Simulation summary

* reaction Ru(cymene)(chd)(g) + 2 CH3CH(CH3)OH(g) → Ru(s) + C6H6(g) + 2 CH3C(CH3)O(g) + 5 C2H4(g), chd: 1,3-cyclohexadiene, cymene: p-cymene: ωB97M-V with measured sublimation enthalpies (remark: this method missed its lab check) ΔrH(298 K) 2.98 eV
* reaction Rh(C2H4)2Cp(g) + 5/2 CH3CH(CH3)OH(g) → Rh(s) + 5/2 CH3C(CH3)O(g) + 9/2 C2H4(g): ωB97M(2) with measured sublimation enthalpies (remark: the same calculation in ωB97M-V missed its lab check) ΔrH(298 K) 1.95 eV
* the reaction MoOCl4(g) + 2 chd(g) → Mo(s) + 2 C6H6(g) + 1/2 O2(g) + 4 HCl(g), chd: 1,3-cyclohexadiene: ωB97M-V with measured sublimation enthalpies (remark: this method missed its lab check) ΔrH(298 K) 0.72 eV
* reaction NiCp(NO)(g) + 2/3 Si3H8(g) → NiSi2(s) + 1/3 CpH(g) + 2/3 C2H2(g) + HCN(g) + CO(g) + 3 H2(g): ωB97M-V with measured sublimation enthalpies and rev-vdW-DF2's formation energy of the solid (remark: this method missed its lab check) ΔrH(298 K) -2.05 eV